First-principles data

At the DFT-r2SCAN level, a substitutional S impurity at the As site adjacent to a substitutional N impurity at the As site in cubic gallium arsenide (charge +1, Cs symmetry) (remark: the cell may be too small) shows an average N–Ga bond length (4 bonds of the defect N, 64-site supercell, single k-point) of 2.083 Å, an average S–Ga bond length (3 bonds of the defect S, 64-site supercell, single k-point) of 2.479 Å and a net integrated spin magnetization of 0 μB.